## Ti₂CoGa₃ in P6₃/mmc, no. 194
r2SCAN meta-GGA results
site-resolved magnetic moment (Ti): 0.78 μ_B
site-resolved magnetic moment (Co): 1.00 μ_B
site-resolved magnetic moment (Ga): -0.04 μ_B

## Ce₂EuSi₂S₈ in Cc, no. 9
r2SCAN meta-GGA results
site-resolved magnetic moment (Eu): 6.81 μ_B

## NiRu₂Pt₂ in I4/mmm, no. 139
r2SCAN meta-GGA results
site-resolved magnetic moment (Ni): 0.95 μ_B
site-resolved magnetic moment (Ru): 0.04 μ_B
site-resolved magnetic moment (Pt): 0.18 μ_B

## NbNiRhIn in F4̄3m, no. 216
r2SCAN meta-GGA results
site-resolved magnetic moment (Nb): 0.25 μ_B
site-resolved magnetic moment (Ni): 0.55 μ_B
site-resolved magnetic moment (Rh): 0.10 μ_B

## TiFeNiRh in Pmmm
r2SCAN meta-GGA results
site-resolved magnetic moment (Ti): -0.51 μ_B
site-resolved magnetic moment (Fe): 2.83 μ_B
site-resolved magnetic moment (Ni): 0.43 μ_B
site-resolved magnetic moment (Rh): 0.31 μ_B

## NaCaNpCl₆ in P3̄1c, no. 163
r2SCAN+rVV10 results
site-resolved magnetic moment (Np): 3.68 μ_B

## Tl₃UBr₆ in P2₁/c, no. 14
r2SCAN+U results
site-resolved magnetic moment (U): 2.78 μ_B

## Sc₃Zr in P2₁/m, no. 11
r2SCAN meta-GGA results
site-resolved magnetic moment (Zr): 0.06 μ_B